- CdNiCl4 in C2/m, -2.4% uniaxial strain along [010]: r2SCAN+rVV10 largest local spin magnetic moment μ$_{spin}$ 1.619 Bohr magnetons
- D022 TiAl3 in I4/mmm: DFT (LDA) density of electronic states g(E) within roughly 0.2 eV on either side of the Fermi level 0.436 states/eV per atom, average electron speed at the Fermi level 4.582 10⁵ m/s
- GeSSe, sheet, +3% biaxial strain in its plane: MACE-MPA-0 (machine-learned potential) wavenumber of the lowest-lying optical phonon at the Brillouin zone centre (negative if imaginary) 118.5 cm-1
- ScCoPd in No. 74: MACE-MPA-0 (machine-learned potential) mean atomic volume 15.7 Å3/atom